r2SCAN on HSE06 geometries gives lanthanum on the hafnium site in HfZrO$_{4}$ in No. 7 (polar orthorhombic phase, Hf and Zr in alternate (001) planes, charge 0, spin 1/2, about C1 symmetry, nucleus: Zr with 7 O at 2.03 to 2.27 Å, 2.27 Å from the atom with the most spin) (remark: a lower, rearranged state exists; the defect's images may have set the spin's place; the isotropic part lacks core polarization; in a test radical the isotropic part was over 25% off the all-electron value) a ⁹¹Zr dipolar hyperfine term T (A∥ = a$_{iso}$ + 2T) of -0.60 MHz.

hybrid DFT (HSE06) predicts that a zirconium vacancy defect neighboring an oxygen vacancy defect in monoclinic ZrO$_{2}$ in No. 14 (charge -1, spin 1/2, on the O site with 3 Zr at a mean 2.09 Å, about C1 symmetry, nucleus: Zr with 7 O at 2.04 to 2.28 Å, 4.55 Å from the atom with the most spin) (remark: this charge is never the stable one; the isotropic part lacks core polarization) has a ⁹¹Zr dipolar hyperfine term T (A∥ = a$_{iso}$ + 2T) of -0.31 MHz.